First-principles data

* TlCu2Se2(100) slab (I4/mmm, no. 139), film thickness 5.7 Å: DFT-PBE density of states within about 0.2 eV of the Fermi level 0.510 states/eV per atom
* Ga2SeS (P-3m1, no. 164), two-dimensional crystal, 3 ML: HSE06@PBE (remark: doubtful) ionization potential 6.11 eV
* L10 MnNi(110) slab (P4/mmm, no. 123), film thickness 8.2 Å: DFT-PBE net magnetic moment 2.20 μB per atom
* ZnCu(11-20) slab (R-3m, no. 166), film thickness 6.6 Å: DFT-PBE work function 4.25 eV
* TiScLa2O6 (I4/m, no. 87): DFT-PBE net magnetic moment 0.09 μB per atom
* wurtzite MgO(10-10) slab (P6_3mc, no. 186), film thickness 5.7 Å: DFT (LDA) (remark: doubtful: it includes the strain energy of another functional's geometry) surface energy 1.45 J/m² [experiment: MgO (Fm-3m): mean surface energy 1 J/m² (298 K, in vacuum)]
* AlSc3Y2N6 (C2/m, no. 12): DFT (LDA) (remark: doubtful: it includes the strain energy of another functional's geometry) formation energy -2.22 eV per atom
* SnCdSi2O6 (C2/c, no. 15): DFT-r2SCAN lattice constant a 10.66 Å, lattice constant b 9.177 Å, lattice constant c 5.441 Å